Simulation summary

r²SCAN predicts that orthorhombic Sm₃TaO₇ in C222₁, #20 has a wavenumber of the most intense infrared band of 289 cm-1, an intensity of the strongest IR band of 1522 km/mol, a sum of IR intensities of 12143 km/mol and a max. polar LO freq. of 862 cm-1.
r2SCAN+rVV10 gives MgCdTeSe in R3m an average volume per atom of 30.4 Å^3/atom.
r²SCAN predicts that Ba4Nb2TeO12 in R3m has an elastic constant C11 of 218 GPa, an elastic constant C12 of 75.3 GPa, an elastic constant C13 of 60.3 GPa, an elastic constant C33 of 166 GPa, an elastic constant C44 of 47.3 GPa and an elastic constant C14 of 18.2 GPa.
r2SCAN+rVV10 and r2SCAN gives monoclinic ScSbS₃ in P2₁/m, #11 a wavenumber of the most intense infrared band of 246 cm-1, an intensity of the strongest IR band of 857 km/mol, a sum of IR intensities of 3148 km/mol and a max. polar LO freq. of 357 cm-1.
r2SCAN + spin-orbit coupling gives tetragonal AgBiCr₄O₁₄ in I4, #79 (remark: The holes are so heavy that they may hop rather than move in bands, which the calculation assumes) an intrinsic a-axis thermopower at 900 K of -922 μV/K and a thermoelectric power of the undoped crystal parallel to the c axis at 900 K of -585 μV/K.
r2SCAN+rVV10 and r2SCAN gives tetragonal RbSn₂Br₅ in I4/mcm, #140 a sum of IR intensities of 1232 km/mol and a max. polar LO freq. of 188 cm-1.
r2SCAN+rVV10 predicts that rhombohedral Mg₂TeS in R3m, #160 (300 K) has a cutoff frequency for 50% of the phonon heat transport of 53 cm-1 and a cutoff frequency for 90% of the phonon heat transport of 132 cm-1.
HSE06 + spin-orbit coupling predicts that electrons in alpha-cristobalite GeO2 in P41212 has a thermoelectric power (TEP) at 600 K with doping of 1e+18 per cubic centimetre of -480 μV/K, a thermoelectric power (TEP) at 600 K with doping of 1e+19 per cubic centimetre of -285 μV/K and a thermoelectric power (TEP) at 600 K with doping of 1e+20 per cubic centimetre of -114 μV/K.